Calculated properties

r²SCAN run on IrPdNiSi6 (Imm2) finished: ΔHf = -0.37 eV atom⁻¹
AM05 run on In2GaAl2P5 (Cm) (remark: doubtful: it includes the strain energy of another functional's geometry) finished: ΔHf = -0.36 eV atom⁻¹
MACE-MPA-0 (machine-learned potential) run on CuPt-type Ga₀.₅In₀.₅As finished: ΔHf = -0.27 eV atom⁻¹
revTPSS run on GeSb2Se4, sheet finished: ΔHf = -0.24 eV atom⁻¹
vdW-DF run on VCrSi2 (P21) finished: ΔHf = -0.17 eV atom⁻¹
SevenNet-0 (machine-learned potential) run on Zr₂HfO₆ (zirconium hafnium oxide) (P3̄m1, #164) finished: ΔHf = -3.38 eV atom⁻¹
GGA-PBE run on CsLaSeTe (Pmm2) finished: ΔHf = -1.39 eV atom⁻¹
LAK run on NiGeS₂ (P3̄m1, #164) (remark: doubtful: it includes the strain energy of another functional's geometry) finished: ΔHf = -0.03 eV atom⁻¹
TPSS run on AuCuSn₂ intermetallic (Pnnm, #58) (remark: doubtful: it includes the strain energy of another functional's geometry) finished: ΔHf = -0.08 eV atom⁻¹
MACE-MPA-0 (machine-learned potential) run on BaTi₂HfO₆ (barium titanium hafnium oxide) (R32, #155) finished: ΔHf = -2.99 eV atom⁻¹
GGA-PBEsol run on ScGaAl₂O₆ (scandium gallium aluminum oxide) (R3, #146) finished: ΔHf = -2.87 eV atom⁻¹
r²SCAN run on ordered Ta₀.₅Nb₀.₅HfGe₂ (Pmmm, #47) finished: ΔHf = -0.29 eV atom⁻¹
GGA-PBE run on DyCo₈NiSi₂ (dysprosium cobalt nickel silicide) (I4₁/amd, #141) finished: ΔHf = -0.34 eV atom⁻¹
GGA-PBE run on GaCdInO4 (R3m) finished: ΔHf = -1.47 eV atom⁻¹
GGA-PBEsol run on HfWO5 (I4mm) finished: ΔHf = -2.57 eV atom⁻¹
GGA-PBE run on CaPt₅ intermetallic (P6/mmm, #191) finished: ΔHf = -0.50 eV atom⁻¹